Calculated properties

LiGaCrVO7 (P1); r2SCAN+U; calculated density 3.83 g/cc